Simulation summary

1. Ti2FeCo2 (Immm): DFT (PBEsol) length of lattice vector a 3.874 Å, unit cell dimension b 4.683 Å, lattice constant c 7.023 Å, crystallographic density D_x 7.025 g/cm^3, average nearest-neighbor distance 2.316 Å, shortest Fe–neighbor distance in the first coordination shell 2.296 Å